{"compound": "underdense amorphous InGaZnO₄ of density 5.53 g/cm³", "system": "O atom (neighbours Zn at 1.98 Å (which has 4 O), In at 2.05 Å (4 O), In at 2.11 Å (5 O); 2.74 Å from the defect) at an O vacancy (charge +1; the missing O was bonded to 1 In and 2 Ga; nearest metals Ga at 1.7 Å, In at 1.8 Å, Ga at 2.5 Å, Zn at 3.4 Å and In at 3.4 Å)", "method": "HSE06 on r2SCAN geometries", "remark": "a learned potential made the glass; this form is never the stable one in HSE06", "spin-up minus spin-down s-electron count in the atomic PAW sphere [electrons]": 0.006, "n_p↑ − n_p↓ within the atomic PAW sphere [electrons]": 0.088}
{"compound": "amorphous In-Ga-Zn oxide (In:Ga:Zn = 1:3:6)", "system": "O atom (neighbours Ga at 1.92 Å (which has 3 O), Zn at 1.95 Å (4 O), Zn at 2.09 Å (4 O), Zn at 2.11 Å (4 O); 2.79 Å from the defect) at an O vacancy (charge +1; the missing O was bonded to 1 In, 2 Ga and 1 Zn; nearest metals Ga at 1.7 Å, Zn at 2.2 Å, In at 2.6 Å, Ga at 2.8 Å and Ga at 3.1 Å)", "method": "LAK on r2SCAN geometries", "remark": "a learned potential made the glass; this form is never the stable one in HSE06", "spin-up minus spin-down s-electron count in the atomic PAW sphere [electrons]": 0.010, "n_p↑ − n_p↓ within the atomic PAW sphere [electrons]": 0.063}
{"compound": "amorphous In-Ga-Zn-O (In:Ga:Zn = 1:3:2)", "system": "Ga atom (neighbours O at 1.84, 1.88, 1.90, 2.09 and 2.10 Å; nearest metal Zn at 3.04 Å; 4.66 Å from the defect) at an O vacancy holding one H (charge 0; as H on metal; the missing O was bonded to 1 In and 2 Ga; nearest metals Ga at 1.6 Å, Ga at 1.9 Å, In at 2.5 Å, Zn at 3.3 Å and In at 3.5 Å)", "method": "DFT (r2SCAN)", "remark": "a learned potential made the glass; it may ionize in a larger cell; this form is never the stable one in HSE06", "spin-up minus spin-down s-electron count in the atomic PAW sphere [electrons]": 0.005, "n_p↑ − n_p↓ within the atomic PAW sphere [electrons]": 0.004, "l = 2 spin population in the atom's PAW augmentation sphere [electrons]": 0.001}
{"compound": "amorphous In-Ga-Zn-O (In:Ga:Zn = 2:3:1)", "system": "Zn atom (neighbours O at 2.01, 2.03, 2.06 and 2.07 Å; H at 1.92 Å; nearest metal In at 3.19 Å; 1.92 Å from the defect) at an O vacancy holding one H (charge 0; as H on metal; the missing O was bonded to 1 In, 1 Ga and 1 Zn; nearest metals In at 1.9 Å, Zn at 2.1 Å, Ga at 2.3 Å, In at 3.3 Å and In at 3.4 Å)", "method": "HSE06 on r2SCAN geometries", "remark": "a learned potential made the glass; it may ionize in a larger cell; this form is never the stable one in HSE06", "spin-up minus spin-down s-electron count in the atomic PAW sphere [electrons]": 0.005, "n_p↑ − n_p↓ within the atomic PAW sphere [electrons]": 0.006, "l = 2 spin population in the atom's PAW augmentation sphere [electrons]": 0.007}
{"compound": "amorphous In-Ga-Zn-O (In:Ga:Zn = 2:1:3)", "system": "In atom (neighbours O at 2.08, 2.12, 2.15, 2.22 and 2.23 Å; nearest metal Ga at 3.13 Å; 4.61 Å from the defect) at an O vacancy (charge +1; the missing O was bonded to 1 Ga and 2 Zn; nearest metals Ga at 1.7 Å, Zn at 2.0 Å, Zn at 2.1 Å, Zn at 3.0 Å and Ga at 3.5 Å)", "method": "LAK on r2SCAN geometries", "remark": "a learned potential made the glass; this form is never the stable one in HSE06", "spin-up minus spin-down s-electron count in the atomic PAW sphere [electrons]": 0.002, "n_p↑ − n_p↓ within the atomic PAW sphere [electrons]": 0.001, "l = 2 spin population in the atom's PAW augmentation sphere [electrons]": 0.001}
{"compound": "amorphous In-Ga-Zn-O (In:Ga:Zn = 3:2:1)", "system": "In atom (neighbours O at 2.09, 2.10, 2.13, 2.15, 2.42 and 2.51 Å; nearest metal Ga at 3.09 Å; 2.32 Å from the defect) at an O vacancy (charge +1; the missing O was bonded to 2 In and 2 Ga; nearest metals In at 2.1 Å, Ga at 2.3 Å, In at 2.3 Å, Ga at 2.4 Å and In at 3.0 Å)", "method": "HSE06 on r2SCAN geometries", "remark": "a learned potential made the glass; it may ionize in a larger cell; this form is never the stable one in HSE06", "spin-up minus spin-down s-electron count in the atomic PAW sphere [electrons]": 0.006, "n_p↑ − n_p↓ within the atomic PAW sphere [electrons]": 0.000, "l = 2 spin population in the atom's PAW augmentation sphere [electrons]": 0.000}
{"compound": "amorphous Ga-Zn mixed oxide with a molar Ga-to-Zn ratio of 1:1", "system": "Ga atom (neighbours O at 1.83, 1.85, 1.86 and 1.92 Å; nearest metal Zn at 2.93 Å; 6.03 Å from the defect) at an O vacancy holding one H (charge 0; as H on metal; the missing O was bonded to 3 Ga; nearest metals Ga at 1.8 Å, Ga at 1.9 Å, Ga at 2.3 Å, Zn at 3.1 Å and Zn at 3.2 Å)", "method": "HSE06 on r2SCAN geometries", "remark": "a learned potential made the glass; this form is never the stable one in HSE06", "spin-up minus spin-down s-electron count in the atomic PAW sphere [electrons]": -0.001, "n_p↑ − n_p↓ within the atomic PAW sphere [electrons]": -0.001, "l = 2 spin population in the atom's PAW augmentation sphere [electrons]": 0.000}
{"compound": "amorphous In-Ga-Zn oxide (In:Ga:Zn = 1:1:2)", "system": "In atom (neighbours O at 2.03, 2.09, 2.13 and 2.19 Å; nearest metal In at 3.05 Å; 2.3 Å from the defect) at an O vacancy (charge +1; the missing O was bonded to 2 In and 2 Zn; nearest metals Zn at 2.0 Å, In at 2.1 Å, In at 2.3 Å, Zn at 2.4 Å and In at 3.2 Å)", "method": "DFT (r2SCAN)", "remark": "a learned potential made the glass; this form is never the stable one in HSE06", "spin-up minus spin-down s-electron count in the atomic PAW sphere [electrons]": 0.015, "n_p↑ − n_p↓ within the atomic PAW sphere [electrons]": 0.007, "l = 2 spin population in the atom's PAW augmentation sphere [electrons]": 0.004}